- low-density amorphous structure of InGaZnO$_4$ at 5.24 grams per cubic centimetre, In atom (bonded to 5 O; 3.52 Å from the defect) at interstitial H (charge -1; as H on metal; nearest metals Zn at 1.6 Å, Zn at 2.6 Å, Ga at 2.7 Å, Zn at 3.1 Å and In at 3.1 Å): DFT-r2SCAN (remark: such values missed their lab check, which had only other elements; a learned potential made the glass; usually not the lowest form at this charge) ¹¹⁵In C_Q 210 MHz, η (EFG) 0.68